* (111) Ag3Sn surface (space group Fm-3m, no. 225), a half layer of Sn termination above Ag: r²SCAN out-of-plane displacement of outer tin atoms (positive away from the slab centre) -0.21 Å
* (110) Rb2ZrMo3O12 surface (space group C2/c, no. 15), O (out of RbMoO) termination above 2 O, RbMo (out of RbMoO) and RbO: r²SCAN out-of-plane displacement of outer oxygen atoms (positive away from the slab centre) 0.12 Å
* (010) Ca2Rh2Ga3Sn surface (space group Cm, no. 8), Ca2Rh2Ga3Sn termination above Ca2Rh2Ga3Sn: r²SCAN out-of-plane displacement of outer rhodium atoms (positive away from the slab centre) -0.17 Å, out-of-plane displacement of outer calcium atoms (positive away from the slab centre) -0.05 Å, out-of-plane displacement of outer tin atoms (positive away from the slab centre) 0.21 Å
* (011) Cs2MnSnTe4 surface (space group Fddd, no. 70), Cs termination above Te: r2SCAN+rVV10 out-of-plane displacement of outer cesium atoms (positive away from the slab centre) -0.23 Å
* (010) Y2CoCrO6 surface (space group P2_1/c, no. 14), 2 O termination above Y: r2SCAN+U out-of-plane displacement of outer oxygen atoms (positive away from the slab centre) -0.19 Å
* (001) Zr4Co2In5 surface (space group P2/m, no. 10), a half layer of In termination above In and Zr: r²SCAN out-of-plane displacement of outer indium atoms (positive away from the slab centre) -0.01 Å
* (100) YScAl4 surface (space group F-43m, no. 216), a half layer of Sc termination above 2 Al: r²SCAN out-of-plane displacement of outer scandium atoms (positive away from the slab centre) -0.25 Å
* (011) Ca(H2SO4)2(HSO4)2 surface (space group P-1, no. 2), O (out of SO3) termination above H, SO2 (out of SO3) and O: r2SCAN+rVV10 out-of-plane displacement of outer oxygen atoms (positive away from the slab centre) 0.12 Å
* (10-10) ZnWN2 surface (space group P6_3mc, no. 186), ZnWN2 termination above ZnWN2: r²SCAN out-of-plane displacement of outer zinc atoms (positive away from the slab centre) 0.70 Å, out-of-plane displacement of outer tungsten atoms (positive away from the slab centre) -0.13 Å
* (100) perovskite SrSnO3 surface (space group Pnma, no. 62), O termination above SrSnO: r²SCAN out-of-plane displacement of outer oxygen atoms (positive away from the slab centre) -0.19 Å
* (11-20) skutterudite Rh2Ge3Se3 surface, a half layer of Rh4Ge2Se2 termination above Ge2Se2: r²SCAN out-of-plane displacement of outer germanium atoms (positive away from the slab centre) -0.34 Å, out-of-plane displacement of outer rhodium atoms (positive away from the slab centre) -0.20 Å, out-of-plane displacement of outer selenium atoms (positive away from the slab centre) 0.01 Å
* (001) distorted inverse spinel LiCuVO4 surface, a half layer of Li termination above 2 O: r²SCAN out-of-plane displacement of outer lithium atoms (positive away from the slab centre) -0.26 Å
* (100) La3Cu2Al3 surface (space group Cmcm, no. 63), La3Cu2Al3 termination above La3Cu2Al3: r²SCAN out-of-plane displacement of outer copper atoms (positive away from the slab centre) -0.29 Å
* (11-2) Co13Ir2 surface (space group P-1, no. 2), Co13Ir2 termination above Co13Ir2: r²SCAN out-of-plane displacement of outer cobalt atoms (positive away from the slab centre) -0.07 Å, out-of-plane displacement of outer iridium atoms (positive away from the slab centre) -0.02 Å
* (131) HoNiGe2 surface (space group Cmcm, no. 63), Ni termination above Ge: r²SCAN out-of-plane displacement of outer nickel atoms (positive away from the slab centre) -0.38 Å
* (010) alpha-BeBr2 surface, Br termination above Be: r2SCAN+rVV10 out-of-plane displacement of outer bromine atoms (positive away from the slab centre) 0.02 Å